Calculated properties

Within DFT (r2SCAN), Cu GB diffusion in fcc Ir (along the Σ3(112)[1-10] STGB) (remark: this method missed its lab check) is found to have a total activation energy for diffusion along [1-10] of 3.19 eV and a total activation energy for diffusion along [11-1] of 3.22 eV.

Within r2SCAN+rVV10 with HSE06 band edges, a tin-on-arsenic substitution (Sn<sub>As</sub>) in ordered AlSb<sub>0.75</sub>As<sub>0.25</sub> (P-43m, No. 215) (atomically ordered alloy) (remark: this method missed its lab check on levels) is found to have an E<sub>ZPL</sub> (electron capture, initial charge 0) of 1.02 eV.

A Ga atom (bonded to 5 O; 2.90 Å from the defect) at interstitial H (charge -1; as a hydroxyl; nearest metals Ga at 2.4 Å, Ga at 2.5 Å, Ga at 2.6 Å, Ga at 2.6 Å and Ga at 2.9 Å) in amorphous Ga-Zn-O with Ga:Zn = 5:1 was studied in HSE06 on r2SCAN geometries (remark: such values missed their lab check; a learned potential made the glass; metals trap two of the electrons; includes a lasting rearrangement of the glass), where its ⁷¹Ga C_Q equals 13.6 MHz.

diffusion of the pair of substitutional Ti and a vacancy on Ru sites along the Σ3 (111)[1-10] symmetric tilt grain boundary in CsCl-type RuAl was studied in RPBE (remark: not checked against measurements; the defect's lowest form includes an antisite, and might come apart; not relaxed in its magnetic state), where its energy of the defect at the boundary minus that of the same defect in bulk RuAl equals -1.08 eV.

The reaction O-H* + Mn(EtCp)2 → O-Mn(EtCp)* + EtCpH (first ligand exchange) on hydroxylated alpha-Al<sub>2</sub>O<sub>3</sub> (0001) surface with 15.3 bridging OH groups per square nanometre (surface cell area 1.37 nm²) was studied in r2SCAN+rVV10 (remark: this method missed its lab check on barriers; crowded by its periodic images), where its activation barrier from the adsorbed state equals 1.00 eV, its backward barrier from the adsorbed products equals 1.08 eV and its ΔE‡_overall, largest rise from any state to a subsequent one, desorption step included equals 1.00 eV.

Within r2SCAN ΔSCF on r2SCAN+rVV10 geometries, a surface Hf atom (bonded to 6 O, and to Cl of the adsorbate; 3.1 Å below the adsorbate-free surface's top heavy atom) beside intact adsorbed InCl3 on amorphous HfO<sub>2</sub> with 6.7 OH groups/nm² (at a coverage of 0.84/nm²) (remark: its lab check passed, but had no case like this; one small patch, and a learned potential made the glass; its calibration, in a metal, may not carry over; less sure for a transition metal in a compound) is found to have an E<sub>B</sub>(Hf 4f7/2) (adsorbate-free surface E<sub>vac</sub> = 0, calibrated to one experimental line) of 21.18 eV.

Within spin-polarized r2SCAN+rVV10 on geometries relaxed without spin, a shorted FeCAP made of (001)-oriented Pca21 Hf<sub>0.5</sub>Zr<sub>0.5</sub>O<sub>2</sub> and (111)-oriented, titanium-terminated TiN electrodes (8 cation planes thick, ordered alloy, rock-salt TiN strained to fit the film, abrupt single-domain model, polarization counted from cubic fluorite, with Sc in place of all the outermost cations and 1/2 O removed for each outermost cation at its top interface, at the top electrode) (remark: the same calculation in r2SCAN+rVV10 missed its lab check; electrons in the film probably pin an interface's barrier; includes any change in the interface's bonding) is found to have a Φ<sub>n</sub>(P away from electrode) − Φ<sub>n</sub>(P toward electrode) of 1.57 eV.

the gas-phase dissociative ionization e⁻ + BMe3(PMe3) → BMe2(PMe3) + CH3⁺ + 2 e⁻ was studied in CCSD(T)//ωB97X-D3(BJ) (remark: not checked against measurements), where its 0 K thermochemical limit for the reaction equals 13.44 eV.

Within HSE06 on r2SCAN geometries, an O atom (bonded to 2 In and 2 Zn; to 3 In and 2 Zn without the defect; 3.39 Å from the defect) at an O vacancy with two H 4.1 and 4.2 Å away (charge 0; as two H on metals; the missing O was bonded to 4 In; the metals nearest to the vacant site are In at 2.3 Å, In at 2.6 Å, In at 2.6 Å, In at 2.8 Å and Zn at 3.0 Å) in amorphous In-Zn-O with In:Zn = 1:2 (remark: such values missed their lab check; a learned potential made the glass) is found to have a ¹⁷O quadrupole coupling C_Q (eQV_zz/h) of 1.40 MHz.

inward migration of H at the Al<sub>3</sub>Ta(110) surface with Al termination (1.4 H/nm², most stable site at depth ≤ 2.15 Å → most stable site at 2.15–5 Å depth) was studied in BEEF-vdW on rescaled rev-vdW-DF2 geometries (remark: not checked against measurements; a lower minimum on the outer side makes the barrier from there higher; not the effective barrier, as the route passes a lower minimum that would trap the atom), where its saddle-point energy relative to the initial site, ZPE not included equals 0.36 eV.

Within LDA on r2SCAN+rVV10 geometries, the short-circuited TiN(111)/wz-Al<sub>0.67</sub>Sc<sub>0.33</sub>N(0001)/TiN(111) heterostructure with each electrode terminated by its Ti plane (8 cation planes thick, ordered alloy with zigzag chains of the rarer cation, rock-salt TiN strained to fit the film, abrupt single-domain model, with 1/3 H added for each outermost cation at its top interface, polarized toward the top interface) (remark: not checked against measurements; the electrode is strained by up to 5.6%) is found to have an internal electric field along the film normal (positive along the polarization) of 3.9 MV/cm.

Within r2SCAN+rVV10, the Ni monomer at an A step (square microfacet) on Al(111) (remark: the adatom is metastable, as it's lower once it enters or rearranges the surface) is found to have a distance to the nearest Al atom at the step's foot of 2.26 Å and an absolute Hirshfeld spin moment at the foot of the step of 0.00 μB.

A surface Mo atom (bonded to H and 10 Mo; 0.1 Å above the adsorbate-free surface's top heavy atom) beside intact adsorbed (3-aminopropyl)triethoxysilane on clean Mo(110) (at a coverage of 0.65/nm²) was studied in r2SCAN on r2SCAN+rVV10 geometries, where its net Bader charge of the molybdenum atom in the ground state equals -0.02 e and its Bader charge of Mo with the core hole (hole charge included) equals -0.47 e.

Within DFT (r2SCAN), Mg at the coincidence interface of Ir(111) with bcc Ta(110) (one solute atom per 0.77 nm², matched at 6:5 surface cells, rotated by 19.5°, Ta strained by 0.8% and -1.3%) (remark: not checked against measurements; an idealized interface, with no sites tried inside the Ta; the conductor would break within itself first) is found to have a surface segregation energy E<sub>seg</sub>^surf relative to substitution in bulk Ir, solute on the Ir fracture surface (negative if bound) of -0.80 eV.

A rhodium-on-magnesium substitution (Rh<sub>Mg</sub>) in B1 MgO (charge 0, spin 1/2, about D4h symmetry, nucleus: Rh with 6 O at 2.12 to 2.28 Å, part of the defect and with the most spin) was studied in r2SCAN on HSE06 geometries (remark: transition-metal guests' couplings missed their lab check; the orbital term is left out, and may be large), where its isotropic hyperfine constant a<sub>iso</sub> of rhodium-103 equals 61.9 MHz and its anisotropic ¹⁰³Rh hyperfine constant b (A∥ = a + 2b) equals -24.5 MHz.

The etch step FNO(g) → F (held as an anion, near the surface but with no covalent bond to it) + NO (near the surface, with no covalent bond to it), with none of the surface's bonds parted, where the NO is held as a cation (the first reaction of FNO near the Si-Si back bond of (*Si)2(*SiCl)SiCl) on Cl-terminated Si(100)-(2×1) (one Cl per dimer atom) (1.18 nm² supercell) was studied in r2SCAN+rVV10 (remark: its k-points omit Γ, so the gap may be too wide), where its highest occupied level of the slab relative to the vacuum level before reaction equals -6.21 eV and its vacuum-aligned LUMO level of the starting slab equals -4.71 eV.

An In atom (bonded to 5 O; to 6 O without the defect; 3.95 Å from the defect) at interstitial H (charge +1; as a hydroxyl; nearest metals Ga at 2.4 Å, In at 2.6 Å, In at 2.8 Å, In at 2.9 Å and Zn at 3.2 Å) in amorphous InGaZnO_x (In/Ga/Zn molar ratio 10/1/1) was studied in DFT (r2SCAN) (remark: not checked against measurements; a learned potential made the glass; includes a lasting rearrangement of the glass; without the cell's charged background, about 0.2 eV higher per unit of positive charge; with the core hole its sign may differ), where its In 1s BE shift (initial state only) vs. mean In BE of the defect-free film equals -0.17 eV and its initial-state In 1s core-level binding energy shift relative to the same atom in the defect-free structure equals 0.17 eV.

monoclinic (P21/c) Hf<sub>0.5</sub>Zr<sub>0.5</sub>O<sub>2</sub> with La on 3.12% of cation sites and F on 1.56% of anion sites (relaxed lattice parameters and positions (zero stress), one Zr<sub>16</sub>Hf<sub>15</sub>LaO<sub>63</sub>F SQS, no configurational averaging) was studied in HSE06 on r2SCAN+rVV10 geometries (remark: not checked against measurements), where its calculated band gap (counting any defect levels) equals 5.42 eV.

A zinc–germanium defect pair (Zn<sub>Al</sub>–Ge<sub>Al</sub>) in wurtzite AlN (charge -1, spin 1/2, about C1 symmetry, nucleus: N with 3 Al at 1.87 to 1.89 Å and 1 Ge at 2.00 Å, 2.0 Å from the atom with the most spin) was studied in PBEsol on HSE06 geometries (remark: this charge is never the stable one), where its isotropic hyperfine parameter A<sub>iso</sub> of ¹⁴N equals 68.6 MHz, its ¹⁴N anisotropic hyperfine constant b (A∥ = a + 2b) equals 4.56 MHz, its ¹⁴N nuclear quadrupole coupling constant equals 1.53 MHz and its site spin magnetisation (Voronoi-cell integration) equals 0.115 electrons.

Within hybrid DFT (HSE06), a Si vacancy near the interface of Al2O3 on Si(001) (8.6 Å into the Si from interface 1, the upper (001) face of Si against Al2O3, at a site bonded to 4 Si) (remark: one site in one model) is found to have a net spin polarization N↑ − N↓ in charge state +2 of 0.00 μB and a shortest Si-Si distance across the vacancy in charge state +2 of 3.19 Å.

a supported Bi_5 cluster on bare TiC(100) (most stable cluster geometry obtained, surface reaction not included) was studied in RPBE (remark: the same calculation in r2SCAN+rVV10 missed its lab check; a larger cell may hold a lower, longer shape), where its energy gain per atom on clustering of isolated adatoms (positive if clustering is favourable) equals 0.54 eV, its energy to remove one atom from the cluster as an isolated adatom equals 0.58 eV, its average binding energy per atom of the supported cluster, free-atom reference (positive = bound) equals 2.20 eV and its fragmentation energy into adsorbed clusters of 3 and 2 atoms equals 0.17 eV.

Within ωB97X-D3(BJ), the product complex of the gas-phase ligand exchange Rh(acac)(cod) + BCl3 → Rh(cod)Cl + BCl2OC(CH3)(CHC(CH3)(O)) (singlet; acac: acetylacetonate, cod: 1,5-cyclooctadiene) is found to have a r(B–O) for the bond made in the reaction of 1.47 Å and a Mayer bond index of the B-O bond that the reaction creates of 1.93.

Within transition-state theory with Eckart tunneling on ωB97M-V//ωB97X-D3(BJ), the gas-phase protolysis WH2Cp2 + CH3C(O)OH → WH(CH3C(O)O)Cp2 + H2 (remark: this method missed its lab check on rates) is found to have a log10 of the per-collision reaction probability at 100 °C in the high-pressure limit of -27.1, a log10 of the per-collision reaction probability at 200 °C in the high-pressure limit of -22.5, a log10 of the per-collision reaction probability at 300 °C in the high-pressure limit of -19.4 and a log10 of the per-collision reaction probability at 400 °C in the high-pressure limit of -17.2.

Within PBEsol at r2SCAN's lattice, C on Si's site next to Mg on Si's site in 4H-SiC (P63mc) (4H polytype, charge +1, Cs symmetry, local vibrational mode: the 3rd highest of 4, mostly of atoms other than the defect's C, in a phonon gap) (remark: its lab check passed, but had no case like this; the ground state's spin is unsure) is found to have a harmonic frequency of 671 1/cm.